First-principles data

Q: What does RPBE//r2SCAN+rVV10 give for the reaction HfCl3* → HfCl2* + Cl* (further dissociation; following HfCl4 → HfCl3* + Cl*; the grafted Hf is bonded to three O of the surface) on bare anatase TiO2(101) (1.16 nm² cell) (remark: not checked against measurements)?
A: The activation energy is 0.23 eV and the reverse activation barrier Ea(rev) is 0.06 eV.

Task: estimate the rev-vdW-DF2//r2SCAN+rVV10 result for the ligand transfer O* + COCl2 → O-COCl* + Cl*, which hands Cl to a top Zn atom (originally bonded to 3 O) on clean wurtzite ZnO(10-10) surface (1.34 nm^2 surface supercell) (remark: not checked against measurements).
Answer: activation energy from the adsorbed state 0.05 eV, transition-state energy relative to the separated reactants -0.58 eV, barrier height for the reverse reaction 2.14 eV and overall barrier (largest rise from any state to a later one) 0.05 eV

Q: What does RPBE//r2SCAN+rVV10 give for the reaction CH3* → CH2* + H* (decomposition of an adsorbed fragment; the group's H moves to a surface Si atom that is two bonds from its site) at two neighbouring top atoms (Si-CH3 and bare Si) on 4H-SiC(0001) that is otherwise covered with H (periodic surface cell, 0.98 nm²) (remark: r2SCAN+rVV10 missed its lab check on barriers)?
A: The activation energy is 1.36 eV and the reverse activation barrier Ea(rev) is 0.70 eV.

Q: What does rev-vdW-DF2//r2SCAN+rVV10 give for the etch step (*Si)2Si(OH)2 + H2O(g) → (*Si)Si(OH)3 + *SiH (H2O breaking the Si-Si back bond; once the site has reacted with 1 H2O) on H-terminated Si0.5Ge0.5(100)-(2×1) with one H per dimer atom (central Si, starting bonds to O/O/Si/Si = 1.64/1.65/2.36/2.36 Å, dissociation of the 2.36 Å bond, 1.22 nm² per cell) (remark: r2SCAN+rVV10 missed its lab check on barriers; one random arrangement of the alloy)?
A: The activation energy from the adsorbed state is 1.28 eV, the transition-state energy relative to the separated reactants is 0.79 eV and the backward barrier is 1.59 eV.

Q: What does r2SCAN+rVV10 give for the reaction Cl(g) + H* → HCl(g) (abstraction by a radical) at a surface Si atom at a step's edge on stepped Si(001)-2x1:H surface, SB steps, no rebonding at the edge (periodic surface cell, 4.73 nm²) (remark: this method missed its lab check on barriers; a barrierless path may exist; an electron probably moves on adsorption; other bonds change too; the surface has already gained unpaired spins)?
A: The activation energy from the adsorbed state is 1.01 eV.

Task: estimate the ωB97M-V//r2SCAN+rVV10 result for the reaction Mo(CO)5* + H2 → Mo(CO)4(H2)* + CO on OH-terminated amorphous SiO2 (4.1 groups/nm²) with Mo(CO)5* from Mo(CO)6 adsorption (CO given off as the byproduct) (simulation cell cross-section 1.45 nm²) (remark: not checked against measurements; a higher saddle may lie on the way; an unconfirmed saddle; one patch of a glass that a learned potential made; the slab has a lower form).
Answer: activation barrier from the adsorbed state 0.97 eV and transition-state energy relative to the separated reactants 0.91 eV

Task: estimate the optB88-vdW//r2SCAN+rVV10 result for the reaction HfCp2Me2 → Hf(C5H5)2Me* + Me* (HfCp2Me2 = bis(cyclopentadienyl)dimethylhafnium) on hydroxylated ZrO2(-111) in the monoclinic phase, with 4.5 bridging OH/nm² (simulation cell cross-section 1.33 nm²) (remark: r2SCAN+rVV10 missed its lab check on barriers; a lower path may exist; includes a rearrangement of the surface).
Answer: activation barrier from the adsorbed state 0.59 eV

Task: estimate the RPBE//r2SCAN+rVV10 result for the etch step CF4(g) → CF3 (on 1 Cu) + F (on 2 Cu) (CF4 breaking its C-F bond) on bare Cu(100) (1.01 nm² cell) (remark: not checked against measurements).
Answer: activation energy from the adsorbed state 1.76 eV, transition-state energy relative to the separated reactants 1.93 eV, barrier height for the reverse reaction 1.31 eV and overall barrier (largest rise from any state to a later one) 1.93 eV